Simulation summary

Compound & Symmetry & Method & Result \\
\hline
LuScSi & I4/mmm & r²SCAN-L & cell volume per atom 21.6 A^3/atom \\
Sr₂ScNbO₆ & P4/mbm, #127 & r²SCAN & theoretical bandgap energy 1.19 eV \\